First-principles data

Q: What does PET-OMAD-S (machine-learned potential) give for InGa2P2As (Imm2)?
A: The formation enthalpy is -0.30 eV per atom.

Task: estimate the r²SCAN+rVV10 result for AlGaTe2 (Cm) (remark: doubtful: it includes the strain energy of another functional's geometry).
Answer: formation enthalpy -0.44 eV per atom

Q: What does AM05 give for SnGe4Se6 (C2/m) (remark: doubtful: it includes the strain energy of another functional's geometry)?
A: The formation enthalpy is -0.24 eV per atom.

Q: What does HSE06 hybrid DFT give for In3Al2NSb4 (R3m) (remark: doubtful: it includes the strain energy of another functional's geometry)?
A: The formation enthalpy is -0.05 eV per atom.

Task: estimate the r2SCAN meta-GGA result for LaInOTe2 (Aem2).
Answer: formation enthalpy -1.80 eV per atom

Task: estimate the PBEsol+D3(BJ) result for Lu4Te3S3 (Pm) (remark: doubtful: it includes the strain energy of another functional's geometry).
Answer: formation enthalpy -1.61 eV per atom

Q: What does DFT (PBEsol) give for Na2InRhCl6 (R3)?
A: The formation enthalpy is -1.12 eV per atom.

Q: What does DFT-LDA give for Ta3W6NbMo2 (Immm) (remark: doubtful: it includes the strain energy of another functional's geometry)?
A: The formation enthalpy is -0.10 eV per atom.